First-principles data

PBE predicts that an atomically thin sheet of Sn2VSe6 (in-plane ε_xx = ε_yy = +1.5%) has a magnetization M of 0.1 Bohr magnetons per atom.

PBE predicts that Cs2RuCl6 (space group Fm-3m) (under uniaxial strain of +0.75% in the [001] direction) has a magnetization M of 0.2 Bohr magnetons per atom.